Simulation summary

r2SCAN ΔSCF predicts that the nearest metal to an H on metal at interstitial H (charge -1) in amorphous InGaZnO4 (a-InGaZnO4) (remark: not checked against measurements; a learned potential made the glass; some sites include a lasting rearrangement of the glass; most sites probably have a lower form) has a 1σ spread of the In 3d core-level binding-energy shift over 17 sites where that atom is In of 0.21 eV and a 1σ spread of the Zn 2p core-level binding-energy shift over 31 sites where that atom is Zn of 0.24 eV. PBE0-D3(BJ)/SMD//B3LYP-D4 gives the aqueous cleavage of the Si-O bond of SiF3-OSi(OH)3 (a cluster model of SiO2) by H3PO4 (no further explicit waters, etchant at 1 mol/L, associative path) (remark: this method missed its lab check; the change with temperature is unreliable) a log10(k_Eyring/s⁻¹) per bond at 80 °C with 1 mol/L etchant of 2.8 and a log10(k_Eyring/s⁻¹) per bond at 160 °C with 1 mol/L etchant of 2.9. DD-PBE0 on HSE06 geometries gives substitutional Mn on the La site in hexagonal lanthanum oxide (P-3m1) (charge -1, spin 5/2, about C3v symmetry, nucleus: La with 7 O at 2.33 to 2.79 Å, 3.42 Å from the atom with the most spin, mean of 3 alike) a local spin population from Voronoi analysis of 0.001 electrons. r2SCAN molecular dynamics predicts that a PKA on the N sublattice of Si2N2O (disilicon dinitride oxide) (Si2N2O-type structure (a > b > c), 3 Si neighbours, 200 atoms, 0 K, knock-on launched ≈3° from [010], 26° off the nearest bonded-neighbour direction, 0.6 Å impact parameter with the N atom 2.8 Å ahead, single 27.1 eV recoil) has a recoil atom displacement after 2.33 fs of 0.44 Å, a recoil atom displacement after 3.51 fs of 0.63 Å, a recoil atom displacement after 5.45 fs of 0.86 Å, a recoil atom displacement after 8.03 fs of 1.05 Å, a recoil atom displacement after 11.82 fs of 1.31 Å and a recoil atom displacement after 17.12 fs of 1.60 Å. HSE06-D3(BJ)//r2SCAN+rVV10 gives the ligand transfer F* + Al(CH3)3 → CH3* + AlF(CH3)2, which hands CH3 to a top Sc atom (originally bonded to 5 F) on ScF3(100) surface at its five-coordinated site (lateral cell area of 1.62 nm²) (remark: r2SCAN+rVV10 missed its lab check on barriers; a lower path may exist; no saddle was found) a ΔE‡ relative to the adsorbed state of 2.59 eV. RPBE//r2SCAN+rVV10 gives the reaction O-H* + SiH3(NiPr2) → O-SiH3* + HNiPr2 (first ligand exchange) on TiN(111) surface with every next-layer N site taken by O and H bound to one O in three (0.93 nm² slab cell) (remark: not checked against measurements) an adsorption energy before reaction, E(adsorbed) − E(separated) of 0.38 eV, an E_rxn (separated products vs. separated reactants) of -0.43 eV, a best-site reaction energy including product desorption, from separated reactants to separated products (best of the sites found) of -0.56 eV, a product-complex energy relative to the separated reactants (products adsorbed, not yet desorbed) of 0.00 eV and an energy needed to release the adsorbed product into the gas phase of -0.43 eV. binary-encounter-Bethe (BEB) theory on Hartree-Fock orbitals with an ωB97M-V threshold predicts that gaseous GaCl(OMe) (name: chloro(methoxo)gallium) (remark: this method missed its lab check) has a total electron-impact ionization cross section at the peak of 10.1 Å². transition-state theory on r2SCAN+rVV10 gives the reaction Si-O + CH3OH → Si-OCH3 + H-O of one molecule with one Si-O bond in organosilicate glass (SiCOH) with one methyl group to three Si (modelled as Si30C10O55H30) (at one 1.62 Å bond picked for a low transition state, with the attacked Si bonded to 4 O, and the leaving O to 2 Si at an angle of 122° to the bond) (remark: not checked against measurements; the glass is a bond-switching model; may be several orders of magnitude too high; a higher saddle may lie on the way; no tunnelling or back reaction) a log10(k/s⁻¹) at 25 °C, with the molecule already next to the bond of -4.4 and a base-10 logarithm of the per-bond reaction rate in s⁻¹ under equilibrium with the gas phase (p = 1 bar, T = 25 °C) of -4.4.